clean (110) surface of tungsten, HfCl4 adsorbed on a full inhibitor layer of 2,2,6,6-tetramethyl-3,5-heptanedione (enol) (bound by Hthd → C11H19O2* + ½ H2; 1.3 per nm²), surface cell area 1.48 nm², p = 10 Pa | transition-state theory on rev-vdW-DF2//r2SCAN+rVV10 (remark: not checked against measurements; it binds more strongly between the inhibitors; rates may be too high at low temperature; with estimated vibrations) | log10(θ) at adsorption-desorption equilibrium for the intact molecule, 250 °C, reactions ignored -9.0
amorphous SiO2 with 4.1 OH/nm², (1,3-cyclohexadiene)(p-cymene)ruthenium adsorbed on a full inhibitor layer of acetic acid (bound by AcOH + OH* → C2H3O2* + H2O; 3.4 per nm²), less one molecule per cell,, surface cell area 1.45 nm², p = 10 Pa | transition-state theory on ωB97M-V//r2SCAN+rVV10 (remark: not checked against measurements; one patch of a glass that a learned potential made; the slab has a lower form; with estimated vibrations) | log10(θ) at adsorption-desorption equilibrium for the intact molecule, 250 °C, reactions ignored -6.0
bare Ru(0001), MoO2Cl2 adsorbed on a full inhibitor layer of butylphosphonic acid (bound by BuPO3H2 → PC4H10O3* + ½ H2; 5.7 per nm²), less one molecule per cell,, 1.57 nm² cell, gas at 10 Pa | transition-state theory on optB88-vdW//r2SCAN+rVV10 (remark: not checked against measurements; the reference layer relaxed to a lower form; with estimated vibrations) | log10(θ) at adsorption-desorption equilibrium for the intact molecule, 400 °C, reactions ignored 0.0
OH/NH-covered β-Si3N4(0001), with 6.0 OH nm⁻² and 6.0 NH nm⁻², tetrakis(dimethylamido)hafnium adsorbed on a full inhibitor layer of (dimethylamino)trimethylsilane (bound by SiMe3(NMe2) + H* → SiC3H9* + C2H7N; 2.0 per nm²), less one molecule per cell,, surface cell area 1.50 nm², p = 10 Pa | transition-state theory on r2SCAN+rVV10 (remark: not checked against measurements; the slab has a lower form; with estimated vibrations) | log10(θ) at adsorption-desorption equilibrium for the intact molecule, 250 °C, reactions ignored -3.0